Simulation summary

According to RPBE//rev-vdW-DF2, the elementary step SiH3CH3* → CH3* + SiH3* on the Co/Si termination of CoSi(100) in the presence of 13.7 preadsorbed Si atoms/nm² (slab area 1.17 × 10⁻¹⁴ cm² per cell) has a reverse activation energy relative to the separately adsorbed products of 3.33 eV and a saddle-point energy with respect to the gaseous reactant of 2.20 eV.

At the ωB97M-V/C-PCM//B3LYP-D4 level, the aqueous reaction Si(CH3)(OH)2-OSiH3 + H2O (Si–O cleavage, low-k organosilicate cluster model) (associative mechanism, in pure water, 6 extra water molecules treated explicitly) (remark: this method missed its lab check; the change with temperature is unreliable) shows a log10 of the Eyring rate constant per bond (s⁻¹) in pure water at 80 °C of -4.4 and a log10 of the Eyring rate constant per bond (s⁻¹) in pure water at 160 °C of -3.3.

According to HSE06 ΔSCF on r²SCAN geometries, the v(Si)-F(i) complex in 4H-SiC in P63mc (4H polytype, charge -3, on the Si site with 4 C at 1.88 to 1.89 Å, atom: F with 1 C at 1.42 Å, part of the defect) (remark: such values missed their lab check, which had only other elements) has a F 1s BE shift referenced to the fluorine-on-carbon defect with charge +1 of -4.08 eV.

According to DD-PBE0 on HSE06 geometries, S on O's site next to Y on Hf's site in monoclinic HfO2 in P21/c (charge 0, spin 1/2, on the O site with 3 Hf at a mean 2.08 Å, about C1 symmetry, nucleus: Hf with 6 O at 2.05 to 2.24 Å and 1 S at 2.44 Å, 2.44 Å from the atom with the most spin) (remark: this charge is never the stable one; the isotropic part lacks core polarization) has an A_iso(¹⁷⁷Hf) of 7.19 MHz and a ¹⁷⁷Hf anisotropic hyperfine parameter b (A∥ = a + 2b) of 2.90 MHz.